{"formula": "Sr2IrGa2", "sg": "C2/m", "case": "neutral Ga vacancy (V_Ga) (9-fold site), relative to the pure elements, supercell of 30 atoms", "xc": "rev-vdW-DF2", "remark": "doubtful: it includes the strain energy of another functional's geometry", "formation energy [eV]": 1.39}